At the PBEsol on HSE06 geometries level, the carbon–aluminum complex (C_Si–Al_Si) in zinc-blende carborundum (3C polytype, charge 0, spin 1/2, about Cs symmetry, nucleus: Si with 4 C at 1.88 to 1.93 Å, 3.31 Å from the atom with the most spin, mean of 2 alike) shows a Voronoi atomic spin population ρ of 0.000 electrons. At the r2SCAN with HSE06 band edges level, Cr on Ga's site in GaAl3P4 (P-43m) (an ordered alloy) (remark: this method missed its lab check) shows a highest thermodynamically stable charge state of 1 e. At the LAK ΔSCF on r2SCAN geometries level, a Zn atom (neighbours O at 1.95, 1.95 and 2.02 Å; H at 1.68 Å; nearest metal Zn at 3.02 Å; 1.68 Å from the defect) at an O vacancy holding two H (charge 0; as two H on metals; the missing O was bonded to 2 In and 2 Zn; nearest metals Zn at 1.9 Å, In at 2.2 Å, In at 2.5 Å, Zn at 2.7 Å and Zn at 3.6 Å) in amorphous In-Zn oxide (In:Zn = 1:5) (remark: not checked against measurements; a learned potential made the glass) shows a Zn 2p XPS binding energy shift vs. the mean over Zn atoms in the defect-free film of 0.08 eV. According to r2SCAN-D4//ωB97X-D3(BJ), the gas-phase dissociative electron attachment e⁻ + Zr(OMe)3(OSiMe3) → Zr(OMe)3 + OSiMe3⁻ (remark: not checked against measurements) has a thermochemical reaction threshold ΔE(0 K) of 2.68 eV. At the RPBE level, O diffusion along the Σ9 (221)[1-10] symmetric tilt grain boundary in bcc W (remark: the same calculation in r2SCAN missed its lab check) shows a segregation energy, E_seg, with respect to the most stable bulk site in W (negative for attraction) of -3.27 eV. According to PBEsol on HSE06 geometries, osmium incorporated on the indium sublattice (Os_In) in bixbyite diindium trioxide (Ia-3) (charge +1, spin 1, on the In site with 6 O at a mean 2.18 Å, about Ci symmetry, nucleus: In with 6 O at 2.13 to 2.24 Å, 3.36 Å from the atom with the most spin, mean of 2 alike) (remark: rough, as it's sensitive to the k-mesh; the isotropic part lacks core polarization) has an indium-115 isotropic HFC constant of -69.0 MHz and a b(¹¹⁵In) (A∥ = a + 2b) of 1.35 MHz. According to ωB97X-D3(BJ), the gas-phase oxidative addition TaHCp2 + N2H4 → TaH(NH2)2Cp2 has a triplet-path TS entropy, step 1 of 2, at 298 K and 1 bar with respect to infinitely separated reactants of -156.1 J/(mol K) and a zero-point contribution to the transition-state enthalpy relative to the separated reactants, triplet path, step 1 of 2 of -0.1 kJ mol⁻¹. At the PBEsol on r2SCAN geometries level, iridium incorporated on the rhodium sublattice (Ir_Rh) in RhSi (rhodium monosilicide) (Pnma) (remark: not checked against measurements) shows a solution energy of Ir relative to bulk Ir and bulk Rh of 0.25 eV. According to PBE0-D3(BJ)//ωB97X-D3(BJ), the gas-phase ion-pair formation e⁻ + BMe2(tBu) → BMe2⁺ + tBu⁻ + e⁻ (remark: not checked against measurements) has a thermochemical reaction threshold ΔE(0 K) of 10.05 eV. According to GGA-PBEsol, GaN:Sr,Sn (12.5 and 12.5 cat%, respectively), layered hexagonal structure with the layers fixed flat (zero external stress, random alloy modelled by one Ga₃₆Sr₆Sn₆N₄₈ SQS) (remark: not checked against measurements) has a unit-cell parameter a of 3.473 Å and a c-axis lattice parameter of 4.804 Å. According to LDA, the 16-formula-unit anatase TiO₂ supercell with 1 C substituted for Ti (stress-free, space group P1, the ideal anatase cell's axes a ≤ b) (remark: the same calculation in r2SCAN+rVV10 missed its lab check; the cell is polar, so this may be a frozen ferroelectric's response) has a soft-mode frequency (E ∥ a) of 262 cm-1, a soft-mode frequency ωs in the b direction of 253 cm-1, a polar soft-mode frequency ωSM along c of 340 cm-1, a fractional soft-mode contribution to ε_ion along a of 0.10, a fraction of the b-axis ionic permittivity due to the soft mode of 0.13 and a Δε_soft/ε_ion along c of 0.28. At the HSE06 on r2SCAN geometries level, an O atom (bonded to 4 Zn; 2.21 Å from the defect) at interstitial H (charge +1; as a hydroxyl; nearest metals Zn at 2.4 Å, Zn at 2.4 Å, Zn at 2.5 Å, Zn at 2.6 Å and Zn at 2.8 Å) in a-GaZnO (Ga:Zn = 1:5) (remark: such values missed their lab check; a learned potential made the glass; includes a lasting rearrangement of the glass) shows an electric quadrupole coupling constant C_Q of the O-17 nucleus of 3.30 MHz. At the r2SCAN+rVV10 level, the etch step H(g) → H (on the site's neighbour Si), with the surface's Ge-Si parted (the first reaction of H• near the Si-Si back bond of (*GeF)(*Si)2SiF) on Si₀.₅Ge₀.₅(100)(2×1) with two F per dimer (one on each atom) (near the site: one Si that starts bonded to Si at 2.35, Ge at 2.40, Ge at 2.40 and Ge at 2.40 Å, 1.22 nm² cell) (remark: not checked against measurements; one random arrangement of the alloy) shows a product energy relative to the separated reactants of -1.25 eV. At the HSE06 level, In on P's site in zinc-blende InP (F-43m) (charge -1, spin 1/2, about Cs symmetry) shows a total net spin on indium atoms of 0.65 electrons and a total net spin on phosphorus atoms of 0.35 electrons. According to ωB97M-V/C-PCM//B3LYP-D4, the aqueous cleavage of the Si-O bond of Si(OH)3-OAs(OH)2 (a cluster model of arsenic-doped oxide) by H2F3⁻ (3 further explicit waters, etchant at 1 mol/L, associative path) (remark: this method missed its lab check) has a ΔG‡(25 °C, largest rise from reactants or any earlier minimum) of 48.2 kJ mol⁻¹ and a log10 of the reaction rate per bond in 1/s from the Eyring equation at 25 °C with 1 M etchant of 4.3. According to LC-ωPBE-D3(BJ)/SMD//B3LYP-D4, In–N bond cleavage in In(OH)₂(H₂O)-NHIn(OH)₂(H₂O) (a cluster model of InN) by HF₂⁻ in aqueous solution (explicit solvation by 3 further H2O, 1 mol dm⁻³ etchant, mechanism in which the metal first coordinates the new ligand) (remark: this method missed its lab check; the metal has fewer neighbors than in many solids, so may react far more easily than its film; the metal may hold too few waters; ωB97M-V's barriers on metals are below measured ones; forms with a further bridge, which can be much lower, were left out) has a ΔG‡(25 °C, largest rise from reactants or any earlier minimum) of 62.1 kJ mol⁻¹ and a log10 of the reaction rate per bond in 1/s from the Eyring equation at 25 °C with 1 M etchant of 1.9. According to HSE06 (partly with r2SCAN force constants) + T-matrix, beryllium incorporated on the magnesium sublattice (Be_Mg) in MgO (magnesium monoxide) (Fm-3m) (uncharged defect, beryllium relaxed away from the ideal site) (remark: not checked against measurements) has a ν_res, lowest resonant scattering frequency of phonons, sharp or broad, from phase shifts of 14 THz. At the level of a mean-field microkinetic model on rev-vdW-DF2 (worse than guessing on published processes), thermal ALD of TiSi2 on Si-terminated C49-TiSi2(021) (axes a < c < b) from Ti(CH3)2Cp2, then Si2H6 (doses: 10 Pa for 2 s then 100 Pa for 10 s, with 5 s purges) (remark: this model missed its lab check; the model has no sink for the precursor's carbon, so any that stays limits growth; no growth of TiSi2, with solid SiC favoured; that may be false, as this functional puts deposition too far uphill) shows a net Si growth per cycle at 400 °C of 0.00 atoms/nm² and a net Ti growth per cycle at 400 °C of 0.00 atoms/nm². At the ωB97M-V/SMD//B3LYP-D4 level, the second intermediate in the aqueous cleavage of the Si-N bond of Si(NH2)3-NH2 (a cluster model of silicon nitride) by water (4 further explicit waters, in pure water, associative path; at this point: adduct) shows a Wiberg bond order between the central Si and the leaving N of 0.37, an intrinsic atomic orbital (IAO) charge on the Si center of 1.73 e, a q_IAO(leaving N) of -0.77 e and a Wiberg bond index of the newly formed Si–O bond of 0.58. At the r²SCAN level, an O atom (bonded to 3 In and 1 Zn; 2.83 Å from the defect) at an O vacancy (charge +2; the missing O was bonded to 2 In and 2 Zn; nearest metals Zn at 2.3 Å, In at 2.3 Å, In at 2.3 Å, Zn at 2.8 Å and Zn at 3.2 Å) in amorphous In-Ga-Zn oxide (In:Ga:Zn = 1:1:2) (remark: such values missed their lab check; a learned potential made the glass) shows an electric quadrupole coupling constant C_Q of the O-17 nucleus of 1.95 MHz and a η (EFG) of 0.48. According to r2SCAN+rVV10 on rev-vdW-DF2 geometries, an ordered monolayer of the alcohol C12H26O (R-OH → RO* + H*, R = dodecyl, H* on a surface anion) on bare tetragonal SrTiO3(001), SrO-ended (remark: not checked against measurements; a small difference, which magnifies errors) has a reaction energy per additional molecule as coverage goes from 3.30 to 4.95 nm⁻² (negative if favourable) of -2.2 eV. At the PBE0-D3(BJ)//ωB97X-D3(BJ) level, the product complex for the gas-phase ligand-exchange reaction SiF₃CH₃ + Al(CH₃)₃ → SiF₂(CH₃)₂ + Al(CH₃)₂F (spin-zero state) (remark: not checked against measurements) shows an enthalpy at 298 K with respect to the infinitely separated reactants of -107.2 kJ mol⁻¹. According to r2SCAN-D4//ωB97X-D3(BJ), the gas-phase ion-pair formation e⁻ + As(NMe2) → As⁻ + NMe2⁺ (rearranged) + e⁻ (remark: not checked against measurements; a ground state's spin is unsure) has a thermochemical reaction threshold ΔE(0 K) of 7.29 eV. At the ωB97M-V//ωB97X-D3(BJ) level, the gas-phase reaction of SiH₂Cl₂ and Si(CH₃)₃(N(CH₃)₂) yielding SiHCl₂N(CH₃)₂ and SiH(CH₃)₃ shows an Eckart tunneling coefficient of the highest-lying transition state at 100 °C of 1, an Eckart tunneling coefficient of the highest-lying transition state at 200 °C of 1, an Eckart tunneling coefficient of the highest-lying transition state at 300 °C of 1 and an Eckart tunneling coefficient of the highest-lying transition state at 400 °C of 1. At the r2SCAN+rVV10 level, a (110)-stacked superlattice of perovskite-structured BaTiO₃ and BaZrO₃ (1/1 cation-plane stacking, stress-free, P4mm, pseudocubic a ≤ b) (remark: this method missed its lab check; the cell is polar, so this may be a frozen ferroelectric's response) shows a soft-mode frequency (E ∥ a) of 147 cm-1, a soft-mode frequency ωs in the b direction of 147 cm-1, a polar soft-mode frequency ωSM along c of 140 cm-1, a fractional soft-mode contribution to ε_ion along a of 0.29, a fraction of the b-axis ionic permittivity due to the soft mode of 0.29 and a Δε_soft/ε_ion along c of 0.43. According to r2SCAN with HSE06 band edges, iron incorporated on the zirconium sublattice (Fe_Zr) in orthorhombic perovskite lead(II) zirconate (Pbam) (remark: a further charge may be stable; this method missed its lab check) has a highest thermodynamically stable charge state of 3 e. At the r²SCAN level, an O atom (bonded to 2 In and 1 Ga; 2.72 Å from the defect) at interstitial H (charge +1; as a hydroxyl; nearest metals Ga at 2.4 Å, In at 2.6 Å, In at 2.7 Å, In at 3.4 Å and In at 3.6 Å) in amorphous In-Ga oxide (In:Ga = 3:1) (remark: not checked against measurements; a learned potential made the glass; without the cell's charged background, about 0.2 eV higher per unit of positive charge; with the core hole its sign may differ) shows an initial-state contribution to the O 1s binding energy shift from the average over O atoms in the defect-free film of 0.17 eV and an initial-state chemical shift of the O 1s XPS binding energy from the same atom's defect-free value of 0.12 eV. At the HISS level, P on Si's site with added H near the interface of HfO2/SiO2 on Si(001) (7.2 Å deep in Si, interface 1, top SiO₂/Si(001) interface) (remark: one site in one model; the passivant doesn't stay bonded at the defect; not checked against measurements) shows a dissociation energy to release a free H atom with the Fermi level at the VBM of Si (positive if bound) of 1.21 eV, an energy gained on binding a free hydrogen atom when the Fermi level lies at silicon mid-gap of 0.89 eV and a hydrogen binding energy referenced to the free atom for a Fermi level at the silicon conduction band edge (positive when bound) of 1.60 eV. According to optB88-vdW//rev-vdW-DF2, TiCpCl3 adsorbed on Al-terminated Al3Ti(110) precovered with 5.0 C2H5 per nm² (A = 1.4 nm²) (remark: the same calculation in rev-vdW-DF2 missed its lab check on clean surfaces; it binds differently on the clean surface) has a change in adsorption energy relative to the clean surface (positive = weaker binding) of 0.42 eV. According to PBEsol on r2SCAN geometries, one impact of a neutral 25 eV Kr atom on F-terminated Si(100)-(2×1) (one F per dimer atom) (normal incidence, impact parameter 1.31 Å to Si (2.5 Å below the top) and 0.63 Å to another Si (3.9 Å below the top), slab at 0 K, at the instant of peak force on the projectile) (remark: not checked against measurements; one trajectory, not a mean) has a potential energy referenced to the undisturbed surface and a distant projectile of 9.16 eV. At the harmonic transition-state theory on optB88-vdW//rev-vdW-DF2 level, the reaction H₂* → 2 H* on Ta-precovered (15.8 nm⁻²), Al-terminated Al₃Ta(110) (A = 1.4 nm²) (remark: the same calculation in rev-vdW-DF2 missed its lab check on clean surfaces' barriers; an adsorbed state may be short-lived; it may split as it lands) shows a log10 of the forward rate constant in s⁻¹ at 200 °C of 12.6, a log10 of the forward rate constant in s⁻¹ at 300 °C of 12.6 and a log10 of the forward rate constant in s⁻¹ at 400 °C of 12.5. According to rev-vdW-DF2, an ordered monolayer of the amine C12H27N (R-NH2 → RNH2*, R = dodecyl) on clean (1-102) facet of α-phase Al₂O₃ (remark: this kind of calculation missed its lab check) has a surface density that minimises the energy per molecule, of the two values 2.74 and 4.11 of 4.11 molecules/nm².